Computed values

When the reaction Ru(chd)(CO)3* → Ru(chd)(CO)2* + CO* on Ru(0001) precovered with 7.5 NH per nm² (1.59 nm² cell, chd: 1,3-cyclohexadiene) is calculated with rev-vdW-DF2, the transition-state Ru–C bond length for the bond being broken is 2.51 Å, the ν_imag of the transition state (magnitude, slab frozen) is 67 cm-1, the net atomic Bader charges summed over the adsorbate in the transition state is -1.37 e and the ZPE correction to E_a,fwd is 0.00 eV.